We ran PBEsol+D3(BJ) on InLi4La (Cmmm, no. 65) (remark: doubtful: it includes the strain energy of another functional's geometry) and found that its formation energy is -0.1 eV per atom.
We ran RPA@PBEsol on AlFeH6 (R-3, no. 148) (remark: doubtful: it includes the strain energy of another functional's geometry) and found that its formation energy is 0.3 eV per atom.
When In7PAs5Sb (R3m, no. 160) is calculated with PET-OMat-S (machine-learned potential), the formation energy is -0.2 eV per atom.
We ran vdW-DF2 on Au3LiNa2C6 (R32, no. 155) and found that its formation energy is -0.1 eV per atom.
When Zr2TiVN4 (I4/mmm) is calculated with SevenNet-0 (machine-learned potential) (remark: not the ground state), the formation energy is -1.5 eV per atom.
We ran HSE on Ge2N2O (Cmc21, no. 36) and found that its formation energy is -0.6 eV per atom.
When Ta4GeSn3 (P-43m, no. 215) is calculated with AM05 (remark: doubtful: it includes the strain energy of another functional's geometry), the formation energy is 1.6 eV per atom.
We ran r²SCAN on Zr5TiC3 (R3, no. 146) and found that its formation energy is -0.7 eV per atom.
We ran r²SCAN on SrCd2F6 (P-31m) and found that its formation energy is -3.0 eV per atom.
We ran PET-MAD-S 1.6 (machine-learned potential) on Sn2GePb2 (R-3m, no. 166) and found that its formation energy is 0.1 eV per atom.
We ran HSE06+D3(BJ) on In3N2 (R-3m) and found that its formation energy is 0.2 eV per atom.
We ran r²SCAN on Ag2LaBaSb2 (P-3m1, no. 164) and found that its formation energy is -0.9 eV per atom.
When Ni2CuIn (P4/mmm) is calculated with LDA, the formation energy is -0.1 eV per atom.
We ran GAM on Zn3BeTeS3 (R3m, no. 160) and found that its formation energy is -0.4 eV per atom.
We ran HSE on NaYOsH6 (F-43m) and found that its formation energy is -0.6 eV per atom.
We ran GGA-PBEsol on SnSi2 (C2/m, no. 12) and found that its formation energy is 0.1 eV per atom.